Simulation summary

rutile SnO2 (P4_2/mnm), Sc(Sn), charge 0, spin 1/2, about Cs symmetry, nucleus: Sn with 6 O at 2.01 to 2.18 Å, 2.18 Å from the atom with the most spin by HSE06 => spin density integrated over the atom's Voronoi cell -0.006 electrons, s-orbital spin population in the atom's PAW sphere -0.003 electrons, p-orbital spin population in the atom's PAW sphere -0.006 electrons, d contribution to the site's PAW-sphere spin magnetisation -0.003 electrons, f-electron spin density integrated over the atomic PAW sphere 0.001 electrons
HfZrO4 (Pc), La on Zr's site next to W on Hf's site, polar orthorhombic phase, Hf and Zr in alternate (001) planes, charge -2, spin 3/2, about C1 symmetry, nucleus: Zr with 7 O at 2.05 to 2.25 Å, 3.38 Å from the atom with the most spin by DD-PBE0 on HSE06 geometries (remark: hardly checked against measurements for such a metal; the isotropic part lacks core polarization) => anisotropic component (A∥ − A_iso)/2 of the ⁹¹Zr hyperfine tensor 0.27 MHz
OsAl (Pm-3m), suspended (110)-oriented film, 0.21 nm in thickness,, 1 monolayer, 300 K, transport along [001] by r2SCAN (remark: not checked against measurements; the relaxation wasn't fully converged; magnetic here, unlike the bulk, perhaps spuriously) => G_ball/W (ΔE_F = -0.2 eV) 4.48 G₀/nm, G_ball/W (ΔE_F = -0.1 eV) 4.03 G₀/nm, G_ball/W (ΔE_F = +0.1 eV) 3.12 G₀/nm, G_ball/W (ΔE_F = +0.2 eV) 3.06 G₀/nm
the reaction Ir(Me-amd)(CO)2* → Ir(CH3NC(CH3)NCH2)(CO)2* + H* on Ir(111) precovered with 5.0 C2H5 per nm², 1.61 nm² cell, Me-amd: N,N'-dimethylacetamidinate by harmonic transition-state theory on optB88-vdW//rev-vdW-DF2 (remark: the same calculation in rev-vdW-DF2 missed its lab check on clean surfaces' barriers; may be too fast, as any rise to the separated fragments isn't counted) => lg(k_fwd/s⁻¹) at 200 °C 5.4, lg(k_fwd/s⁻¹) at 300 °C 6.9, lg(k_fwd/s⁻¹) at 400 °C 7.9, log₁₀ of the reaction probability per gas-surface collision at 300 °C, without blocking by the layer -3.7
a-InZnO (In:Zn = 1:1), Zn atom (bonded to 4 O; 2.08 Å from the defect) at an O vacancy (charge 0; the missing O was bonded to 2 In and 2 Zn; nearest metals In at 1.7 Å, In at 2.0 Å, Zn at 2.1 Å, Zn at 2.5 Å and In at 3.6 Å) by HSE06 on r2SCAN geometries (remark: such values missed their lab check; a learned potential made the glass) => nuclear quadrupole coupling constant C_Q of ⁶⁷Zn 26.2 MHz
*RuCl2(CO)3 + *AlH3 → *RuCl(CO)3 + *AlH3Cl on the mixed Al/Ru-terminated RuAl(110) surface by rev-vdW-DF2 (remark: this method puts whole depositions too far uphill) => reaction energy relative to isolated adsorbed species, without coadsorbate interactions -0.42 eV
alpha-quartz SiO2, Al(Si)-Ga(Si) associate, global-minimum configuration found for each charge state by DD-r2SCAN (remark: not checked against measurements) => relaxation volume in charge state -1 with the Fermi level at the valence band maximum 18.7 Å³, Ω_rel for q = -1 with E_F at the conduction-band minimum -1.9 Å³
amorphous Si3N4 substrate covered with NH2 at 4.3 per nm² and NH at 4.3 per nm², etch step (*N)SiF3 + HF(g) + NH3(g) → *NH + NH3(g) + SiF4(g) (HF breaking the last Si-N back bond, with NH3 as the proton's relay; once the site has reacted with 2 HF), reaction site: Si, initial bonds to F: 1.58, 1.58 and 1.58 Å, to N: 1.67 Å, bond broken: 1.67 Å, cell area: 1.16 nm² by rev-vdW-DF2//r2SCAN+rVV10 (remark: not checked against measurements; one patch of a glass that a learned potential made; one site of one small amorphous model; the surface is metastable, as it has a lower form) => co-adsorption energy of the two reactant molecules (negative if bound) -1.30 eV